Simulation summary

bare GaP (110) surface, reaction Bi(CH3)3(g) → Bi(CH3)2* + CH3* (dissociative adsorption; Bi(CH3)2 goes to the P atom and CH3 to the Ga atom) at two bonded surface atoms (bare Ga and bare P), 1.25 nm² cell
functional: r2SCAN+rVV10
Bi-P distance at the transition state (a bond that the reaction forms): 3.14 Å
C-Ga distance at the transition state (a bond that the reaction forms): 2.08 Å
Bi-C distance at the transition state (a bond that the reaction breaks): 2.85 Å